1. Ag₂BaO₂ (space group I4₁/amd, no. 141): r²SCAN lattice parameter along the a axis 5.856 Å, c-axis lattice parameter 10.81 Å
2. ZnGeN₂ (010) surface (space group P2₁/c, no. 14), 15.9 Å thick film: HSE06@PBE CBM depth below vacuum 3.91 eV
3. rock-salt MgSe (space group Fm-3m, no. 225): PET-OMat-S (machine-learned potential) cell volume per atom 20.9 A^3/atom
4. AlIn₂Sb₂As (space group P3m1, no. 156): PBEsol lattice parameter along the a axis 4.431 Å, c-axis lattice parameter 10.81 Å, density 5.196 g cm⁻³, mean distance to the closest neighbouring atom 2.639 Å, min. internuclear distance 2.458 Å
5. Nb₂CN (11-20) surface (space group P-3m1, no. 164), 10.5 Å thick film: LDA density of states within about 0.2 eV of the Fermi energy 0.562 states/eV per atom
6. SnMn₃ (0001) surface (space group P6₃/mmc, no. 194), 6.4 Å thick film: PBE density of states within about 0.2 eV of the Fermi energy 1.202 states/eV per atom, DOS spin polarization near EF -11.35 %, max. atomic spin moment ms 2.349 μB
7. CoAl6 (space group C2/m), (001) surface, 6.3 Å film: PBE WF 4.10 eV
8. AlBP2 (space group P-4m2): GW (G0W0 from PBE) theoretical band gap 1.44 eV
9. MoTiN₂ (10-10) surface (space group P-3m1, no. 164), 12.2 Å thick film: PBEsol density of states within about 0.2 eV of the Fermi energy 0.427 states/eV per atom
10. GeSiO4 (space group Cmmm), (010) surface, 9.3 Å film: PBE0@PBE theoretical lowest direct bandgap 4.529 eV
11. B₄AsN₃ (space group P-43m, no. 215): PBEsol polycrystalline transverse sound velocity 7.392 km/s, θD from the mean sound velocity 1226 K
12. LaB₆ (110) surface (space group Pm-3m, no. 221), 8.8 Å thick film: PET-OMat-S (machine-learned potential) specific surface energy 2.44 J/m2
13. Ga₃In₂AlP₆ (space group Cm, no. 8): revPBE+D3(BJ) heat of formation -0.34 eV/atom
14. Ga₂CO (11-20) surface (space group R3m, no. 160), 4.9 Å thick film: PBEsol (remark: doubtful) WF 4.98 eV
15. CoCuSn2 (space group P-3m1): PBE density of states within about 0.2 eV of the Fermi energy 0.623 states/eV per atom, average Fermi velocity 5.541 10⁵ m/s
16. Mg3Cd3Se5S (space group P31m): PBE average electron effective mass 0.13 m_e
17. Al₂Ga₃In₃N₈ (space group Cm, no. 8), neutral V_Ga (site 2 of 3), 32-site supercell: HSE06 theoretical ε(lowest unoccupied) − ε(highest occupied) 1.044 eV, net spin magnetisation per cell 3 μB, max. atomic spin moment ms 0.589 μB
18. TaSiCSn (space group Pmm2, no. 25), neutral V_Ta, 32-site supercell: PBE average outward breathing displacement of the defect's nearest neighbours 0.136 Å, largest atomic shift in the host crystal 0.448 Å
19. ordered Mg₀.₅Zn₀.₅O (space group R-3m, no. 166), In_Zn, in-plane biaxial strain of +1%, (0001) orientation (pseudocubic {111}), 1-in-7 substitution: PBE lattice parameter along the a axis 3.072 Å, c-axis lattice parameter 15.09 Å, average nearest-neighbor distance at the 6-coordinate dopant site 2.229 Å, ΔV/V (per-atom volumes) 2.499 %
20. SnGeSi2O8 (space group C2): MACE-MPA-0 (machine-learned potential) cell volume per atom 16.8 A^3/atom
21. ordered CdS₀.₂Se₀.₈ (100) surface (space group Imm2, no. 44), 8.7 Å thick film: Stillinger-Weber (force field) specific surface energy 0.80 J/m2
22. LiMg2Pt (space group Fm-3m), (110) surface, 11.3 Å film: r²SCAN (remark: doubtful: it includes the strain energy of another functional's geometry) specific surface energy 1.08 J/m2
23. WSSe, Bi_S in a sheet, on 1 of 12 sublattice sites: HSE06 (remark: doubtful: the k-mesh, or the interpolation on it, may be too coarse) theoretical widest band gap in the vicinity of the Fermi level 1.434 eV
24. ω-Zr (0001) surface (space group P6/mmm, no. 191), 5.2 Å thick film: PBEsol density of states within about 0.2 eV of the Fermi energy 1.510 states/eV per atom
25. ordered Al₀.₂₅In₀.₇₅N (space group Pm-3m, no. 221): PBEsol (remark: doubtful: the cell and its end members may not have kept one structure) AlN–InN mixing energy (Fm-3m endmembers as reference) 179.3 meV atom⁻¹
26. In₂Mg₃SiO₈ (space group P1, no. 1): optB86b-vdW theoretical widest band gap in the vicinity of the Fermi level 2.455 eV, theoretical ε(lowest unoccupied) − ε(highest occupied) 2.455 eV
27. Ti₈C₅ (space group R-3m, no. 166), P_C (site 2 of 3), on 1 of 10 sublattice sites: PBEsol density of states within about 0.4 eV of the Fermi energy 0.491 states/eV per atom
28. Zn₂RbCsBr₆ (space group P-6m2, no. 187): PBEsol cell volume per atom 30.2 A^3/atom
29. MgGeO₃ (space group C2/m, no. 12): PBEsol average distance d_avg from Mg to the 6 nearest atoms 2.083 Å
30. ordered Na₀.₅K₀.₅Cl (11-20) surface (space group R-3m, no. 166), 10.6 Å thick film: revPBE CBM depth below vacuum 1.46 eV
31. Si2GeC (space group P-4m2): PBEsol density 3.927 g cm⁻³, mean distance to the closest neighbouring atom 2.060 Å, average distance d_avg from C to the 4 nearest atoms 1.975 Å, average distance d_avg from Ge to the 4 nearest atoms 2.313 Å
32. Ge3N4 (space group I-43d): SevenNet-0 (machine-learned potential) cell volume per atom 11.6 A^3/atom